Computed values

Within r2SCAN-L, CsMgZn3As3 (space group Pmm2, no. 25) is found to have a me* of 0.22 m_e. CsTaP2O8 (space group C2/m, no. 12) was studied in r2SCAN+rVV10 (remark: doubtful), where its me* equals 1.36 m_e. Tl2SeSO4F2 (space group Pm, no. 6) was studied in EV93 (remark: doubtful), where its me* equals 1.40 m_e. Within HSE06, CrGaSe3 (space group P21/m, no. 11) is found to have a me* of 1.19 m_e. Within r2SCAN, Zn2ZrF8 (space group C2/m, no. 12) is found to have a me* of 0.87 m_e. Sc5CuSe8 (space group F-43m, no. 216) was studied in r2SCAN, where its me* equals 0.62 m_e. K3InBr4 (space group I4/mmm, no. 139) was studied in r2SCAN+D3(BJ)-ATM, where its me* equals 0.41 m_e. Within PBEsol, BaCaWO3F4 (space group Cc) (remark: doubtful) is found to have a me* of 2.09 m_e. Within PBEsol, Rb2SrCr2O8 (space group R-3m) is found to have a me* of 2.64 m_e. K2PdS2 (space group Cmc21, no. 36) was studied in AM05, where its me* equals 0.75 m_e. Within rVV10, a nanosheet of InGeTe3 (space group P-31m, no. 162) (4 layers) (remark: doubtful: the gap is so narrow that the bands may be inverted) is found to have a me* of 0.05 m_e. ordered Mg0.25Cd0.75Se0.25S0.25Te0.5 (space group Cm, no. 8) was studied in GLLB-SC, where its me* equals 0.14 m_e.